r²SCAN+D3(BJ) run on TaMo₂ReS₈ (Pmm2, no. 25), -0.5% biaxial strain in the (010) plane finished: lattice parameter a = 3.166 Å, cell length b = 12.38 Å, cell length c = 5.487 Å, calculated density = 6.295 g/cm³, mean nearest-neighbour distance = 2.397 Å, shortest S–neighbor distance in the first coordination shell = 2.389 Å
DFT (PBE) run on Mn2Fe2PdNi3 (Pmmm) finished: lattice parameter a = 3.545 Å, cell length b = 3.774 Å, cell length c = 7.458 Å, calculated density = 8.389 g/cm³, mean nearest-neighbour distance = 2.538 Å, shortest Ni–neighbor distance in the first coordination shell = 2.509 Å
PBE+D3(BJ) run on As₄P₃Cl₃ (Pc, no. 7) finished: formation energy from the elements = -0.11 eV atom⁻¹
r2SCAN meta-GGA run on SrNi₂Ga₂O₇ (C2/c, no. 15) finished: largest on-site spin moment = 1.900 μB
LAK run on In6N5P (P3m1), -1.6% biaxial strain in the (0001) plane finished: DOS near E_F (about ±0.4 eV) = 0.052 states/eV per atom
DFT (PBE) run on CdTaO₃ (Pm-3m, no. 221), on the lattice of HgTaO3 (remark: without LO-TO splitting) finished: top zone-centre optical mode = 501 cm⁻¹
DFT (PBEsol) run on K3VBi2O9 (P4/mmm) finished: largest on-site spin moment = 0.152 μB
PET-OMat-S (machine-learned potential) run on HfTa3C4 (Pmmm) finished: K_0 = 291 GPa